Simulation summary

Compound, Space group, Case, Method, Remark, net spin magnetization integrated over the cell [μB]
WBa2O5, Pnma, "Ru-for-W substitution, 1 out of 4", r2SCAN, -, 2
24R-SiC, R3m, "Re substituting for Si (site 6 of 8), 4.17% Re", AM05, doubtful, 1.001